We ran r2SCAN+D3(BJ)-ATM on CdRb2F2Cl2(100) (I4/mmm) (9.1 Å thin film) and found that its computed bandgap is 4.45 eV.
When the (10-10) surface of LiF2H (R-3m) (4.3 Å film) is calculated with HSE, the computed bandgap is 7.49 eV.